Simulation summary

| compound | space group | theory | calculated band gap [eV] |
|---|---|---|---|
| CoGa2S4 | I-4 | r2SCAN | 1.6 |
| RbAgNi2F6 | R32 | r2SCAN | 2.7 |
| BBrO | P6_3/m | HSE06 | 6.2 |
| LiCuGe3Te4 | R3m | HSE06 | 1.0 |